Computed values

Q: What does PBEsol at r2SCAN's lattice give for a nearest-neighbor B_{Ga}–Sn_{Ga} pair in α-GaN (charge +1, C1 symmetry)?
A: The ⟨d(B–N)⟩ over 3 N neighbors of the defect B is 1.648 angstrom.